DFT-PBEsol predicts that the (101) surface plane of Sc₄HfNi₅ (space group P4/mmm) (9.2 Å slab) has a γ_surf of 2.0 J m-2.
WC predicts that a neutral Ge vacancy in Rb₂ZnGe (space group Cmcm) (supercell of 32 atoms) has a maximum spin magnetic moment on a single atom of 0.000 Bohr magnetons.
r2SCAN+rVV10 gives the (11-20) surface plane of Li₂ZrF₆ (space group P-31m) (10.0 Å slab) (remark: doubtful: the cell isn't fully relaxed) an EA of 2.3 eV.
BEEF-vdW gives the (11-20) surface plane of ScCuOS (space group R-3m) (9.0 Å slab) a VBM depth below vacuum of 5.2 eV.
MACE-MPA-0 (machine-learned potential) gives neutral interstitial H in AcZnPO (space group R-3m) (32 atoms per supercell, pure elements as reference) a formation enthalpy of 1.1 eV.
DFT-r2SCAN predicts that the (100) surface plane of Nb₃WMo₂ (space group Cmmm) (9.0 Å slab) (remark: doubtful: the cells may differ in a second way, such as a distortion that only some of them made, so their differences needn't come from the stated change) has a work function φ of 4.5 eV.
DFT-r2SCAN predicts that the (101) surface plane of Ta₂NbAl₂ (space group P4/mbm) (12.4 Å slab) has a work function φ of 3.9 eV.
PET-OMat-S (machine-learned potential) gives Al substituting for Ga (next to 11 Co and 1 Ga) in Co13Ga3 (space group Amm2) (1 in 6) a ΔE_sub of -0.5 eV.
DFT-r2SCAN gives the (10-10) surface plane of Zr₂V₃Ir (space group P6₃/mmc) (13.3 Å slab) a theoretical band gap E_g of 0.0 eV.
DFT-r2SCAN gives MnHg₃Se₄ (space group P-43m) a near-Fermi-level density of states (DOS, window half-width ≈ 0.4 eV) of 0.049 states/eV per atom, a spin polarisation in the vicinity of the Fermi level of 85.84 % and a maximum spin magnetic moment on a single atom of 4.373 Bohr magnetons.
HSE12 predicts that the (010) surface plane of Ta₂NbW₃ (space group Cmmm) (6.8 Å slab) has a near-Fermi-level density of states (DOS, window half-width ≈ 0.2 eV) of 0.698 states/eV per atom.
DFT-r2SCAN gives ordered Mg₀.₅Zn₀.₅Hf₀.₅Zr₀.₅ (space group P4mm) a ΔH_f of -0.1 eV per atom.
DFT-HSE06 predicts that Pb on the Zn site (site 1 of 2) in beta-ZnP₂ (1 of 16 replaced) (remark: doubtful) has a theoretical max. energy gap near E_F of 0.769 eV. Experiment gives undoped ZnP2 (black modification (type 2), P21/c) a band gap of 1.6 eV (single crystal, 2 K, from D exciton series, E perpendicular to c).
DFT-r2SCAN gives Co₃Pd (space group P4/mmm) a near-Fermi-level density of states (DOS, window half-width ≈ 0.4 eV) of 0.791 states/eV per atom, a spin polarisation in the vicinity of the Fermi level of -64.46 % and a maximum spin magnetic moment on a single atom of 2.082 Bohr magnetons.
PET-OMat-S (machine-learned potential) predicts that Pt₄CoNiCu₈ (space group P2/m) has an isotropic aggregate V_S of 2.358 km/s and an elastic-constant Debye temperature T_D of 334.3 K.
DFT-PBEsol predicts that a neutral Sb vacancy (next to 2 Al and 2 Ga) in Ga₄Al₃Sb₇ (space group R3) (28 atoms per supercell, pure elements as reference) has a formation enthalpy of 3.1 eV.
TM predicts that a neutral O vacancy (3-fold site) in a sheet of AgSeO3 (20-atom cell) (remark: doubtful) has a work function φ of 5.7 eV.
MS0 gives Ga on the B site in Pt₃B₂ (space group R-3c) (1 of 16 replaced) (remark: doubtful: it includes the strain energy of another functional's geometry) a ΔE_sub of 0.1 eV.
DFT-r2SCAN predicts that As on the O site (2-fold site) in wolframite-type InVO₄ (1 of 16 replaced) has a ΔE_sub of 4.4 eV.
DFT-HSE06 gives the (110) surface plane of Hf₂Pt₂GaBi (space group I-42d) (4.5 Å slab) a theoretical band gap E_g of 0.0 eV.
DFT (LDA) predicts that a sheet of Ni3GaTe2 (space group P63/mmc) (1 layer) has a work function φ of 4.3 eV.
DFT (LDA) predicts that the (001) surface of LiCaSb (space group Pnma) (12.3 Å film) has a theoretical E_g (direct) of 0.844 eV.
DFT-r2SCAN gives Al on the Ge site (site 3 of 5) in SnGe₅S₃Te₃ (space group P1) (1 of 10 replaced) a theoretical max. energy gap near E_F of 0.309 eV and a theoretical E_gap (HOMO-LUMO) of 0.000 eV.
AM05 predicts that HgZn2SSe2 (space group I-4m2) has a ΔH_f of -0.5 eV per atom.
MS-B86bl predicts that the (100) surface plane of Ti₃Ga (space group Pmmn) (6.9 Å slab) (remark: doubtful: it includes the strain energy of another functional's geometry) has a γ_surf of 2.0 J m-2.
DFT-PBEsol gives a neutral F vacancy (next to 2 V) in Rb₂VF₄ (space group I4/mmm) (28 atoms per supercell, pure elements as reference) a formation enthalpy of 6.1 eV.
optB88-vdW predicts that a sheet of Hf5S6Se4 (space group C2/m) (2 layers) has a VBM depth below vacuum of 6.3 eV.
DFT-HSE06 gives the (100) surface of NbVO5 (space group P4/nmm) (16.9 Å film) an EA of 5.4 eV.
WC gives a (11-20) slab of Co₃Cu (~7 Å thick ({110} of the parent cubic lattice)) a near-Fermi-level density of states (DOS, window half-width ≈ 0.2 eV) of 1.024 states/eV per atom, a spin polarisation in the vicinity of the Fermi level of -67.86 % and a maximum spin magnetic moment on a single atom of 1.845 Bohr magnetons.
r2SCAN+rVV10 predicts that neutral interstitial N in Co₂PtNi (space group P4/mmm) (supercell of 32 atoms) has a near-Fermi-level density of states (DOS, window half-width ≈ 0.4 eV) of 0.753 states/eV per atom, a spin polarisation in the vicinity of the Fermi level of -62.40 %, a total spin magnetic moment of the cell of 40.26 Bohr magnetons and a maximum spin magnetic moment on a single atom of 2.106 Bohr magnetons.
LDA+U predicts that LaSn₂O₆ (space group I-42m) has a cell volume per atom of 14 Å^3/atom.
PET-OMAD-S (machine-learned potential) predicts that a neutral Mg vacancy in MgPtTe (space group F-43m) (24 atoms per supercell, pure elements as reference) has a formation enthalpy of 1.7 eV.